CsCdTlP2 (space group C2/m), constrained to the CsCdInP2 lattice
functional: HSE06 hybrid DFT
computed band gap: 0.71 eV

monoclinic benzene (C6H6), at 3 GPa
functional: r²SCAN+D3(BJ)
remark: doubtful
directionally averaged hole effective mass (harmonic mean): 1.876 m₀